When a Zn atom (bonded to 4 O at 1.90 to 2.08 Å) in a-InGaZnO4 (cooling rate 3 K/ps) (defect-free, quenched sample 5) is calculated with r2SCAN (remark: such values missed their lab check; a learned potential made the glass), the ⁶⁷Zn quadrupolar coupling constant C_Q is -19.5 MHz and the EFG asymmetry parameter η is 0.66.